Calculated properties

At the r²SCAN level, V(O)–C(O) in alpha-Al2O3 (#167) (spin state with total moment 0 μB for defect charge +2 and 1 μB for defect charge +1, metastable form of the defect at charge +2) (remark: a lower electronic state was found; the carrier changes its orbital on the way; one vibration describes it poorly; from an extrapolated curve; such barriers missed their lab check, and real ones can be far lower) shows a classical electron trapping barrier from configuration-coordinate potential energy curves, defect charge +2 before capture of 0.37 eV. At the RPBE ΔSCF on r2SCAN+rVV10 geometries level, a surface Ta atom (bonded to 5 N, and to Cl of the adsorbate; 0.5 Å below the adsorbate-free surface's top heavy atom; one of 4 alike) beside reacted GeCl4 (split into Cl2Ge (on Ta) and 2 × Cl (on Ta)) on clean, distorted cubic TaN(100) surface (adsorbate coverage of 0.65 per nm²) (remark: its lab check passed, but had no case like this; the thin slab distorts; the surface is metastable, as it has a lower form; the slab is probably too thin, so it may be 0.4 eV off; other products may be lower) shows a ΔE_B(Ta 4f7/2) relative to the substrate line of 0.01 eV.